First-principles data

With PBE, we obtain for Ta2W2C3N (Fmm2) (-3% biaxial strain in the (001) plane) a longest center-to-vertex distance in the N coordination polyhedron of 2.218 Å and a perpendicular strain ε⊥ along the (001) normal of 1.938 %.

Calculations on cubic CaLaTi2O6 (Fm-3m, no. 225) with PBE yield a length of lattice vector a of 7.850 Å, a mass per unit volume of 5.090 g/cm3, a ⟨dNN⟩ of 2.125 Å, a smallest first-neighbour distance of oxygen of 1.963 Å and a longest center-to-vertex distance in the O coordination polyhedron of 1.963 Å.